Simulation summary

We ran the study of a defect (r2SCAN, against HSE06's band edges) on an interstitial P atom in δ′-strontium metasilicate (P2₁/c) and found that its E_f(defect) at E_F = (E_V + E_C)/2 for the most favorable chemical potentials is 4.39 eV and its formation energy of the interstitial with the Fermi level at midgap, referenced to the pure element is 4.37 eV.
When an interstitial Ga atom in CdZnGe₂P₄ (I4̄) is calculated with the study of a defect (r2SCAN, against HSE06's band edges), the E_f(defect) at E_F = (E_V + E_C)/2 for the most favorable chemical potentials is 3.53 eV and the formation energy of the interstitial with the Fermi level at midgap, referenced to the pure element is 2.80 eV.
We ran the study of a defect (r2SCAN, against HSE06's band edges) on an interstitial F atom in Sr₃W₂O₉ (C2/c) and found that its E_f(defect) at E_F = (E_V + E_C)/2 for the most favorable chemical potentials is 1.92 eV and its E_f(F_i) at E_F = E_VBM + E_g/2 with μ_F at its elemental value is -1.78 eV.
When an interstitial H atom in MgCd₃O₄ (P4̄3m) is calculated with the study of a defect (r2SCAN, against HSE06's band edges), the E_f(defect) at E_F = (E_V + E_C)/2 for the most favorable chemical potentials is -0.47 eV.
When an interstitial F atom in monoclinic germanium monophosphide is calculated with the study of a defect (r2SCAN+rVV10, against HSE06's band edges), the E_f(defect) at E_F = (E_V + E_C)/2 for the most favorable chemical potentials is 0.89 eV and the formation energy of the interstitial with the Fermi level at midgap, referenced to the pure element is -2.50 eV.
We ran the study of a defect (r2SCAN, against HSE06's band edges) on interstitial Ag in Sr2GeO4 (Pna21) and found that its E_f(defect) at E_F = (E_V + E_C)/2 for the most favorable chemical potentials is 2.82 eV and its formation energy of the interstitial with the Fermi level at midgap, referenced to the pure element is 2.82 eV.
When Li substituting for Zn in CdZnSi₂As₄ (I4̄) is calculated with the study of a defect (r2SCAN, against HSE06's band edges), the E_f(defect) at E_F = (E_V + E_C)/2 for the most favorable chemical potentials is -0.06 eV and the defect formation energy at mid-gap on the lowest-energy site under the most favorable growth conditions is -0.06 eV.
We ran the study of a defect (r2SCAN+rVV10, against HSE06's band edges) on an interstitial Na atom in AgIn₂AsS₂ (I4̄m2) and found that its E_f(defect) at E_F = (E_V + E_C)/2 for the most favorable chemical potentials is 0.90 eV and its formation energy of the interstitial with the Fermi level at midgap, referenced to the pure element is -1.21 eV.
When Co substituting for Fe in marcasite iron ditelluride is calculated with the study of a defect (r2SCAN, against HSE06's band edges), the E_f(defect) at E_F = (E_V + E_C)/2 for the most favorable chemical potentials is 0.22 eV.
When Ga substituting for Ge in tetragonal spinel zinc orthogermanate is calculated with the study of a defect (r2SCAN, against HSE06's band edges), the E_f(defect) at E_F = (E_V + E_C)/2 for the most favorable chemical potentials is 0.78 eV.
We ran the study of a defect (r2SCAN+rVV10, against HSE06's band edges) on an interstitial H atom in Sb₈Se₃S₉ (P1̄) and found that its E_f(defect) at E_F = (E_V + E_C)/2 for the most favorable chemical potentials is 0.81 eV.
We ran the study of a defect (r2SCAN, against HSE06's band edges) on O substituting for N in LiSrN (P4₂/mmc) and found that its E_f(defect) at E_F = (E_V + E_C)/2 for the most favorable chemical potentials is -0.08 eV.
We ran the study of a defect (r2SCAN, against HSE06's band edges) on Tl substituting for Cd in MgCdS₂ (P4̄m2) and found that its E_f(defect) at E_F = (E_V + E_C)/2 for the most favorable chemical potentials is 0.31 eV.
We ran the study of a defect (r2SCAN, against HSE06's band edges) on Nb on W's site in Bi14WO24 (P1) and found that its E_f(defect) at E_F = (E_V + E_C)/2 for the most favorable chemical potentials is 0.63 eV.
We ran the study of a defect (r2SCAN, against HSE06's band edges) on interstitial S in inverse spinel Zn2SnO4 (Imma) and found that its E_f(defect) at E_F = (E_V + E_C)/2 for the most favorable chemical potentials is 3.37 eV and its formation energy of the interstitial with the Fermi level at midgap, referenced to the pure element is 2.82 eV.
We ran the study of a defect (r2SCAN, against HSE06's band edges) on interstitial Ga in CdZn3S4 (P-43m) and found that its E_f(defect) at E_F = (E_V + E_C)/2 for the most favorable chemical potentials is 2.63 eV and its formation energy of the interstitial with the Fermi level at midgap, referenced to the pure element is 2.63 eV.